Relaxed structures from a DFT study of interstitial Ni at the P core of the perfect 60° dislocation in GaP (F-43m)

They can include metastable forms and reference structures, such as a clean host or a free molecule. Learned potentials proposed many of the starting structures, and made any amorphous part.

The defect in the dipole's cell (Ga288NiP288), relaxed in r2SCAN:
577
Lattice="18.2202 -18.9769 -0.8794 21.7806 18.9769 0.4988 0 0 15.4207" pbc="T T T"
P 23.854 -0.413 -0.222
P 22.123 -3.563 0.006
Ga 17.621 -2.766 -0.007
Ga 24.338 -2.756 0.009
P 20.069 -6.721 0.148
Ga 22.286 -5.932 0.129
P 15.471 -3.605 0.073
P 19.855 -16.211 0.187
Ga 15.506 -15.417 0.242
Ga 22.145 -15.414 0.185
P 22.301 -13.04 0.216
Ga 24.574 -12.279 0.236
Ga 17.869 -12.249 0.242
P 17.908 -9.887 0.245
P 24.623 -9.88 0.215
Ga 20.124 -9.088 0.204
P 26.88 -6.649 0.193
Ga 15.637 -5.953 0.205
P 29.165 -3.293 0.177
P 15.653 -13.059 0.3
Ga 26.877 -9.074 0.255
Ga 29.132 -5.758 0.256
Ga 13.529 -9.122 0.357
P 13.474 -6.796 0.362
Ga 11.209 -2.895 0.426
P 11.33 -9.893 0.48
Ga 31.62 -2.633 0.469
P 10.792 -0.607 0.504
Ga 9.109 -6.097 0.587
P 38.888 -0.42 0.633
P 6.889 -6.772 0.687
P 9.101 -3.803 0.697
P 32.246 -0.311 0.703
Ga 34.558 0.427 0.663
Ga 4.984 -2.745 0.834
P 35.063 2.76 0.802
Ga 33.122 6.772 0.921
P 5.561 -0.435 1.018
Ga 7.962 0.294 1.03
Ga 1.169 0.421 1.007
Ga 30.907 3.815 0.962
P 30.897 6.11 1.019
P 8.509 2.639 1.102
P 28.749 3.008 1.115
Ga 28.672 9.89 1.12
Ga 10.923 3.334 1.242
P 10.886 5.785 1.218
Ga 26.501 6.812 1.195
P 13.135 9.09 1.236
P 26.466 9.137 1.213
P 24.341 5.953 1.307
Ga 13.13 6.666 1.287
P 19.876 9.083 1.33
Ga 15.39 9.88 1.305
Ga 22.092 9.888 1.305
P 22.146 12.249 1.333
P 15.45 12.273 1.31
Ga 24.362 13.067 1.293
P 15.637 2.735 1.42
Ga 17.847 3.552 1.445
Ga 24.466 3.604 1.365
P 17.7 5.922 1.362
Ga 19.917 6.717 1.357
Ga 17.721 13.037 1.351
P 17.914 15.406 1.411
P 24.534 15.423 1.37
Ga 20.2 16.214 1.417
P 22.319 2.754 1.454
P 13.936 -0.503 1.56
Ga 16.069 0.382 1.627
P 20.533 -0.419 1.685
P 27.163 -0.337 1.703
Ga 22.7 0.408 1.666
P 18.762 -3.571 1.941
Ga 20.948 -2.767 1.905
P 25.575 -3.511 1.98
Ga 14.361 -2.824 1.993
Ga 27.828 -2.654 2.033
Ga 29.072 0.875 1.96
Ga 18.789 -15.405 2.121
Ga 21.195 -12.245 2.143
P 21.245 -9.873 2.133
Ga 23.485 -9.089 2.132
P 16.748 -6.74 2.133
P 23.449 -6.706 2.071
Ga 18.938 -5.931 2.067
Ga 25.685 -5.896 2.097
P 16.542 -16.232 2.156
P 18.954 -13.041 2.162
Ga 14.601 -12.24 2.241
P 27.998 -9.914 2.202
Ga 16.811 -9.093 2.178
P 30.265 -6.614 2.214
P 14.617 -9.902 2.271
Ga 12.384 -6.049 2.314
P 12.276 -3.739 2.309
Ga 10.228 -9.15 2.428
Ga 32.554 -5.883 2.352
P 32.711 -3.495 2.403
P 10.202 -6.845 2.484
Ga 35.059 -2.751 2.463
Ga 5.844 -5.966 2.64
P 35.568 -0.416 2.579
Ga 37.857 0.403 2.567
P 5.928 -3.63 2.74
Ga 8.14 -2.971 2.675
Ga 31.361 0.695 2.672
Ga 34.102 3.646 2.748
P 34.177 5.974 2.827
P 2.214 -0.4 2.922
Ga 4.517 0.403 2.935
P 31.9 2.966 2.859
P 8.756 -0.705 3.027
P 5.017 2.747 2.987
Ga 7.37 3.471 3.023
P 7.469 5.872 3.049
Ga 29.806 6.841 2.969
P 29.775 9.148 3.026
Ga 27.652 3.766 3.064
P 27.611 6.076 3.106
Ga 9.752 6.63 3.123
Ga 12.008 9.927 3.144
P 12.177 2.616 3.207
P 14.306 5.889 3.236
Ga 23.232 6.741 3.238
P 16.52 9.082 3.241
P 23.187 9.095 3.225
Ga 25.38 9.914 3.156
P 25.413 12.254 3.204
Ga 12.619 0.246 3.334
P 25.574 2.807 3.298
Ga 14.415 3.497 3.306
P 21.042 5.926 3.289
Ga 16.544 6.699 3.277
Ga 18.76 9.87 3.258
P 18.823 12.241 3.275
Ga 21.065 13.044 3.27
P 21.259 15.406 3.334
Ga 23.508 16.239 3.311
P 19.009 2.752 3.396
Ga 21.194 3.565 3.368
P 17.223 -0.425 3.596
P 23.855 -0.412 3.634
Ga 19.39 0.399 3.583
Ga 25.984 0.482 3.585
P 15.482 -3.609 3.938
P 22.124 -3.563 3.861
Ga 17.631 -2.769 3.852
Ga 24.339 -2.756 3.865
P 19.855 -16.21 4.039
Ga 22.146 -15.414 4.036
P 20.07 -6.721 4.002
P 26.88 -6.648 4.048
Ga 22.286 -5.931 3.983
P 29.165 -3.293 4.032
Ga 15.505 -15.418 4.095
P 22.301 -13.04 4.069
Ga 24.573 -12.278 4.088
Ga 17.868 -12.248 4.096
P 17.908 -9.886 4.1
P 24.623 -9.88 4.069
Ga 20.124 -9.087 4.058
Ga 26.876 -9.073 4.111
Ga 15.642 -5.956 4.064
Ga 29.132 -5.757 4.111
P 10.663 -0.673 4.131
P 15.653 -13.06 4.154
Ga 13.532 -9.127 4.217
P 13.479 -6.803 4.224
Ga 11.193 -2.942 4.242
P 11.33 -9.892 4.333
Ga 31.618 -2.633 4.324
Ga 9.108 -6.132 4.442
P 6.884 -6.783 4.544
P 38.891 -0.42 4.483
Ga 34.554 0.428 4.516
P 9.097 -3.844 4.561
P 32.243 -0.311 4.558
Ga 4.981 -2.749 4.693
P 35.062 2.76 4.656
Ga 30.908 3.814 4.817
Ga 33.122 6.773 4.775
P 5.517 -0.428 4.882
Ga 7.864 0.306 4.921
Ga 1.174 0.422 4.851
P 30.897 6.11 4.874
P 8.49 2.635 4.965
P 28.75 3.008 4.971
Ga 28.669 9.882 4.976
Ga 10.913 3.32 5.094
P 10.882 5.776 5.072
Ga 13.127 6.659 5.141
Ga 26.5 6.81 5.051
P 13.133 9.085 5.091
P 26.463 9.133 5.069
Ga 24.362 13.067 5.148
Ga 24.466 3.603 5.221
P 17.697 5.916 5.217
P 24.34 5.952 5.162
Ga 19.914 6.714 5.212
P 19.875 9.081 5.185
Ga 15.388 9.878 5.16
Ga 22.091 9.887 5.16
P 22.146 12.248 5.188
P 15.449 12.271 5.165
Ga 17.721 13.036 5.205
P 24.531 15.423 5.226
P 15.627 2.728 5.274
P 22.319 2.754 5.31
Ga 17.841 3.544 5.299
P 17.914 15.405 5.264
Ga 20.2 16.214 5.269
P 13.868 -0.513 5.368
P 20.542 -0.421 5.546
Ga 16.017 0.37 5.462
Ga 22.706 0.408 5.525
P 27.163 -0.337 5.558
P 18.767 -3.573 5.8
P 25.576 -3.511 5.836
Ga 14.35 -2.812 5.842
Ga 20.953 -2.769 5.763
Ga 29.073 0.874 5.816
P 23.449 -6.705 5.926
Ga 18.941 -5.933 5.925
Ga 27.829 -2.654 5.888
P 16.54 -16.232 6.01
Ga 18.786 -15.404 5.973
P 18.953 -13.04 6.016
Ga 21.194 -12.243 5.996
P 21.244 -9.872 5.988
Ga 16.813 -9.095 6.035
Ga 23.484 -9.087 5.986
P 16.752 -6.743 5.991
Ga 25.685 -5.896 5.952
Ga 14.603 -12.246 6.097
P 14.621 -9.909 6.127
P 27.997 -9.916 6.057
P 30.265 -6.615 6.068
Ga 12.376 -6.037 6.162
Ga 32.554 -5.885 6.207
P 12.26 -3.718 6.152
Ga 10.23 -9.158 6.285
P 10.203 -6.853 6.344
P 32.71 -3.496 6.257
Ga 35.057 -2.752 6.316
P 35.565 -0.416 6.431
Ga 37.851 0.404 6.415
Ga 5.844 -5.968 6.495
Ga 8.143 -2.973 6.529
Ga 31.362 0.694 6.529
P 5.929 -3.631 6.596
Ga 34.103 3.645 6.603
P 31.9 2.965 6.714
P 34.177 5.972 6.681
P 2.195 -0.398 6.777
Ga 4.486 0.414 6.8
P 5.008 2.752 6.844
Ga 29.806 6.838 6.825
P 8.76 -0.707 6.868
Ga 7.361 3.478 6.883
Ga 27.653 3.765 6.92
P 7.465 5.876 6.905
P 29.775 9.145 6.881
P 27.611 6.075 6.961
Ga 9.75 6.627 6.978
Ga 12.008 9.925 6.998
Ga 25.379 9.913 7.012
P 12.173 2.61 7.061
P 14.304 5.887 7.091
P 21.04 5.923 7.144
Ga 16.543 6.697 7.131
Ga 23.23 6.74 7.093
P 16.518 9.08 7.096
P 23.186 9.093 7.08
Ga 18.758 9.869 7.113
P 18.821 12.239 7.13
P 25.412 12.253 7.06
Ga 21.062 13.042 7.124
Ga 12.62 0.239 7.183
P 25.575 2.806 7.154
Ga 14.41 3.495 7.161
Ga 21.191 3.562 7.223
P 21.254 15.405 7.187
Ga 23.501 16.239 7.166
P 19.005 2.75 7.25
P 17.201 -0.427 7.432
Ga 19.374 0.396 7.429
Ga 25.987 0.482 7.442
P 23.858 -0.413 7.491
P 22.126 -3.564 7.719
Ga 17.623 -2.768 7.703
Ga 24.341 -2.757 7.721
Ga 22.287 -5.933 7.84
P 15.474 -3.606 7.787
P 19.848 -16.209 7.893
Ga 22.136 -15.405 7.89
P 22.298 -13.034 7.923
Ga 24.57 -12.271 7.942
P 24.621 -9.875 7.924
Ga 20.124 -9.089 7.915
P 20.071 -6.722 7.86
P 26.88 -6.649 7.903
Ga 15.639 -5.954 7.917
P 29.166 -3.293 7.887
Ga 15.507 -15.419 7.953
P 15.654 -13.061 8.012
Ga 17.869 -12.25 7.954
P 17.909 -9.888 7.958
Ga 26.877 -9.074 7.966
Ga 29.132 -5.758 7.966
P 10.662 -0.664 7.987
Ga 13.531 -9.129 8.067
P 13.478 -6.804 8.067
Ga 11.185 -2.936 8.099
P 11.332 -9.898 8.189
Ga 31.62 -2.633 8.179
Ga 9.107 -6.133 8.299
P 38.871 -0.42 8.334
P 6.883 -6.785 8.399
P 9.092 -3.844 8.419
P 32.247 -0.311 8.414
Ga 34.559 0.427 8.373
Ga 4.971 -2.75 8.545
P 35.063 2.76 8.512
Ga 33.123 6.768 8.631
P 5.495 -0.428 8.731
Ga 1.143 0.426 8.698
Ga 30.908 3.813 8.672
P 30.898 6.108 8.729
Ga 7.843 0.301 8.753
P 8.481 2.632 8.817
P 28.75 3.006 8.826
Ga 28.669 9.879 8.83
Ga 10.904 3.317 8.944
P 10.88 5.774 8.927
Ga 26.499 6.808 8.905
P 13.132 9.084 8.946
P 26.462 9.131 8.923
P 24.339 5.951 9.017
Ga 13.125 6.658 8.996
P 19.873 9.08 9.04
Ga 15.387 9.876 9.015
Ga 22.089 9.885 9.015
P 22.143 12.246 9.043
P 15.448 12.269 9.019
Ga 24.359 13.064 9.002
P 15.624 2.728 9.129
Ga 24.465 3.601 9.075
P 17.695 5.915 9.072
Ga 19.913 6.713 9.067
Ga 17.718 13.035 9.06
P 17.909 15.404 9.118
P 24.524 15.42 9.078
Ga 20.194 16.213 9.123
P 13.872 -0.511 9.221
P 22.317 2.753 9.164
Ga 17.839 3.544 9.154
Ga 16.021 0.37 9.31
P 20.532 -0.421 9.395
P 27.165 -0.338 9.415
Ga 22.699 0.406 9.376
Ga 20.948 -2.769 9.617
P 18.761 -3.572 9.653
P 25.576 -3.512 9.691
Ga 14.351 -2.813 9.697
Ga 27.83 -2.655 9.744
Ga 29.074 0.873 9.672
Ga 18.788 -15.407 9.832
P 21.245 -9.874 9.845
Ga 23.485 -9.089 9.844
P 16.747 -6.739 9.846
P 23.45 -6.707 9.783
Ga 18.938 -5.932 9.779
Ga 25.686 -5.896 9.808
P 16.541 -16.233 9.868
P 18.955 -13.042 9.874
Ga 21.195 -12.246 9.855
P 27.998 -9.918 9.913
Ga 16.811 -9.093 9.89
P 30.265 -6.615 9.924
Ga 14.601 -12.241 9.954
P 14.617 -9.901 9.984
Ga 12.38 -6.054 10.008
P 12.268 -3.74 9.99
Ga 10.229 -9.162 10.139
Ga 32.554 -5.885 10.062
P 32.711 -3.496 10.113
P 10.203 -6.859 10.197
Ga 35.058 -2.752 10.173
Ga 5.839 -5.973 10.35
P 35.568 -0.416 10.29
Ga 37.856 0.403 10.279
P 5.915 -3.636 10.448
Ga 8.126 -2.98 10.383
Ga 31.364 0.694 10.385
Ga 34.103 3.646 10.46
P 34.177 5.973 10.539
P 2.157 -0.398 10.619
Ga 4.427 0.424 10.625
P 31.901 2.966 10.57
P 8.69 -0.699 10.717
P 4.998 2.754 10.693
Ga 7.354 3.489 10.733
Ga 29.805 6.836 10.68
P 29.774 9.143 10.736
Ga 27.652 3.764 10.774
P 7.461 5.883 10.755
P 27.61 6.073 10.816
Ga 9.75 6.623 10.836
P 12.173 2.628 10.918
P 14.305 5.891 10.947
Ga 23.23 6.739 10.948
P 23.184 9.092 10.935
Ga 12.007 9.925 10.853
Ga 25.377 9.911 10.866
P 25.408 12.25 10.914
Ga 12.662 0.285 11.041
P 25.574 2.805 11.008
Ga 14.417 3.503 11.02
P 21.04 5.923 10.999
Ga 16.544 6.699 10.987
P 16.518 9.081 10.951
Ga 18.758 9.869 10.968
P 18.82 12.239 10.985
Ga 21.06 13.041 10.979
P 21.247 15.404 11.041
Ga 23.492 16.236 11.017
P 19.005 2.751 11.104
Ga 21.191 3.562 11.077
P 17.2 -0.425 11.285
P 23.854 -0.414 11.343
Ga 19.373 0.397 11.283
Ga 25.984 0.481 11.296
P 15.469 -3.6 11.645
P 22.123 -3.564 11.573
Ga 17.621 -2.766 11.559
Ga 24.339 -2.757 11.575
P 20.069 -6.721 11.714
Ga 22.286 -5.933 11.695
P 29.166 -3.294 11.743
P 10.683 -0.724 11.678
P 19.853 -16.211 11.753
Ga 15.507 -15.418 11.808
Ga 22.142 -15.415 11.751
P 22.3 -13.04 11.782
Ga 24.572 -12.278 11.802
Ga 17.869 -12.249 11.809
P 17.909 -9.888 11.812
P 24.623 -9.88 11.781
Ga 20.124 -9.088 11.77
Ga 26.877 -9.075 11.821
P 26.88 -6.649 11.759
Ga 15.635 -5.95 11.773
Ga 29.132 -5.758 11.822
P 15.654 -13.06 11.867
Ga 13.528 -9.119 11.926
P 13.47 -6.791 11.932
Ga 11.181 -2.993 11.937
P 11.33 -9.893 12.048
Ga 31.62 -2.633 12.035
Ga 9.103 -6.141 12.15
P 38.885 -0.421 12.198
Ga 34.559 0.427 12.229
P 6.879 -6.79 12.253
P 9.078 -3.856 12.269
P 32.247 -0.311 12.27
Ga 4.955 -2.757 12.396
P 35.063 2.76 12.368
P 5.407 -0.425 12.546
Ga 30.908 3.814 12.528
Ga 33.122 6.772 12.488
Ga 7.697 0.323 12.574
Ga 1.165 0.422 12.573
P 30.897 6.11 12.585
P 8.462 2.628 12.657
P 28.75 3.008 12.681
Ga 28.667 9.876 12.685
Ga 10.902 3.299 12.814
P 10.88 5.765 12.785
Ga 26.499 6.807 12.76
P 13.132 9.085 12.801
P 26.46 9.129 12.778
Ga 24.465 3.601 12.93
P 17.698 5.917 12.927
P 24.338 5.95 12.872
Ga 13.125 6.659 12.853
Ga 19.914 6.714 12.922
P 19.874 9.08 12.896
Ga 15.388 9.878 12.87
Ga 22.089 9.885 12.87
P 22.14 12.245 12.898
P 15.449 12.271 12.875
Ga 17.72 13.036 12.916
Ga 24.354 13.062 12.857
P 24.512 15.417 12.932
P 15.629 2.733 12.986
P 22.317 2.753 13.019
Ga 17.843 3.546 13.009
P 17.912 15.405 12.975
Ga 20.198 16.213 12.982
P 13.856 -0.495 13.099
P 20.533 -0.421 13.248
Ga 16.019 0.372 13.165
Ga 22.7 0.407 13.231
P 27.163 -0.337 13.269
P 18.761 -3.571 13.507
P 25.575 -3.511 13.546
Ga 20.948 -2.769 13.471
Ga 29.073 0.874 13.527
P 23.449 -6.706 13.638
Ga 18.937 -5.931 13.633
Ga 14.341 -2.805 13.552
Ga 27.829 -2.654 13.599
P 16.542 -16.233 13.723
Ga 18.789 -15.407 13.689
P 18.955 -13.042 13.729
Ga 21.196 -12.246 13.71
P 21.245 -9.874 13.7
Ga 16.811 -9.093 13.744
Ga 23.485 -9.089 13.699
P 16.748 -6.74 13.699
Ga 25.685 -5.896 13.662
Ga 14.601 -12.241 13.807
P 14.617 -9.903 13.837
P 27.998 -9.916 13.767
P 30.265 -6.614 13.779
Ni 10.609 -0.561 13.822
Ga 12.373 -6.024 13.877
Ga 32.554 -5.884 13.918
P 12.249 -3.703 13.875
Ga 10.228 -9.15 13.998
P 32.711 -3.496 13.969
Ga 35.059 -2.751 14.029
P 10.201 -6.845 14.057
P 35.569 -0.416 14.146
Ga 37.857 0.403 14.135
Ga 5.835 -5.975 14.203
Ga 8.114 -2.963 14.225
Ga 31.362 0.694 14.239
P 5.91 -3.642 14.297
Ga 34.103 3.645 14.314
P 8.605 -0.68 14.441
P 31.9 2.966 14.425
P 34.177 5.973 14.394
P 2.198 -0.4 14.496
Ga 4.494 0.407 14.53
Ga 29.806 6.841 14.536
P 5.012 2.747 14.556
Ga 7.365 3.473 14.589
Ga 27.652 3.766 14.63
P 7.467 5.873 14.616
P 29.775 9.148 14.592
P 27.611 6.076 14.671
Ga 9.751 6.627 14.688
Ga 12.008 9.926 14.709
Ga 25.376 9.909 14.722
P 12.202 2.637 14.787
P 14.315 5.907 14.802
Ga 16.551 6.709 14.842
Ga 23.23 6.738 14.804
P 16.523 9.089 14.806
P 23.184 9.091 14.79
Ga 18.762 9.873 14.824
P 18.823 12.243 14.841
P 25.405 12.247 14.768
Ga 21.064 13.044 14.836
P 25.574 2.806 14.864
Ga 14.428 3.522 14.875
Ga 21.192 3.563 14.933
P 21.04 5.923 14.854
P 21.255 15.406 14.9
Ga 23.502 16.238 14.881
Ga 12.736 0.295 15.002
P 19.006 2.751 14.96
P 17.203 -0.423 15.142
Ga 19.376 0.396 15.136
Ga 25.984 0.482 15.151
